DFT results

We ran r2SCAN+SOC on Cu₂Ru₂YC (No. 123) and found that its E_f is -0.1 eV/atom.